{"formula": "AlN", "case": "Ca_Al-Zn_Al pair, charge -1, spin 1/2, about Cs symmetry, nucleus: N with 4 Al at 1.86 to 1.91 Å, 2.79 Å from the atom with the most spin, mean of 2 alike", "xc": "PBEsol on HSE06 geometries", "remark": "the sign means little, as η is near 1", "e²Qq/h (¹⁴N) [MHz]": -0.22}